NbSiC2 in P3m1, (11-20) surface, 4.8 Å film by GGA-PBE => specific surface energy 1.89 J m⁻²
barium indium antimonide Ba$_3$In$_2$Sb$_4$ in C2/m by SevenNet-0 (machine-learned potential) => polycrystalline shear modulus in the Voigt-Reuss-Hill approximation 7.60 GPa, VRH-averaged elastic modulus E 20.51 GPa, largest normal-mode wavenumber at the simulation cell's Brillouin-zone center 109.3 cm⁻¹
wurtzite AlAs by HSE06 => calculated electronic band gap 2.44 eV; vs expt.: AlAs (F-43m): band gap = 2.16 eV (approximate)
Al$_3$As$_2$Sb (11$\bar{2}$0) surface in P3m1, 10.3 Å thick by GGA-PBE => VBM depth below vacuum 5.04 eV